First-principles data

Within r²SCAN+D4, Al2Si2S3O3 (P1) is found to have a direction-averaged optical dielectric constant of 4.898 and an isotropically averaged refractive index n(λ → ∞) of 2.213.
Ga1 O4 Ta1 (I4_1md, tetragonal) was studied in HLE16, where its direction-averaged optical dielectric constant equals 4.763, its isotropically averaged refractive index n(λ → ∞) equals 2.183 and its signed birefringence (n_ε − n_ω) equals 0.043.
Within PBEsol, Cs2SnCl4I2 (I4/mmm) (remark: doubtful) is found to have a direction-averaged optical dielectric constant of 3.665 and an isotropically averaged refractive index n(λ → ∞) of 1.914.
Within SG4, ordered RbAuSe0.5Te0.5 (Amm2, orthorhombic) is found to have a direction-averaged optical dielectric constant of 4.713 and an isotropically averaged refractive index n(λ → ∞) of 2.171.
Within PBEsol, Cs2K2CdAsP (R3m) (remark: doubtful) is found to have a direction-averaged optical dielectric constant of 5.312 and an isotropically averaged refractive index n(λ → ∞) of 2.305.
Within LDA, Ga3 In2 N6 Sc1 (P3m1, trigonal) (remark: doubtful) is found to have a direction-averaged optical dielectric constant of 7.676 and an isotropically averaged refractive index n(λ → ∞) of 2.771.
Within PBEsol, Al1 Nb1 O4 (P2, monoclinic) is found to have a direction-averaged optical dielectric constant of 2.884 and an isotropically averaged refractive index n(λ → ∞) of 1.698.
Within PBEsol, Li1 Se2 V1 (R3m, rhombohedral) (remark: doubtful) is found to have a direction-averaged optical dielectric constant of 16.68 and an isotropically averaged refractive index n(λ → ∞) of 4.084.